compound & space group & case & functional & remark & result \\
\hline
As4 Ga4 Hg1 Se1 & #160 & As-on-Se antisite defect (As_Se) & r2SCAN+rVV10 with HSE06 band edges & - & (0/−1) charge transition level above the VBM 0.21 eV; (0/−1) charge transition level below the CBM 0.77 eV \\
SrSiO3 & Pm-3m & Co on Sr's site & r2SCAN with HSE06 band edges & further charges may be stable & (+1/0) charge transition level above the VBM 1.06 eV; (+1/0) charge transition level below the CBM 3.66 eV; (0/−1) charge transition level above the VBM 4.07 eV; (0/−1) charge transition level below the CBM 0.65 eV \\
sinoite (Si2N2O) & - & vacancy-H pair (V_Si–H_i) & PBE0 & v_Si–H_i(-3) may not be converged & (−2/−3) charge transition level above the VBM 3.81 eV \\
chalcopyrite GaAlP2 & - & interstitial H (H_i) & DD-RSH-CAM & - & (+1/−1) charge transition level above the VBM 1.33 eV; (+1/−1) charge transition level below the CBM 1.07 eV \\